In2Sr6NF (Fm-3m, no. 225) / r2SCAN+rVV10 / second-order elastic constant C11 58.5 GPa / second-order elastic constant C12 25.5 GPa / second-order elastic constant C44 30.7 GPa
ZnRhHf (Cmcm, no. 63) / r²SCAN / second-order elastic constant C44 70.7 GPa / second-order elastic constant C55 98.0 GPa / second-order elastic constant C66 59.6 GPa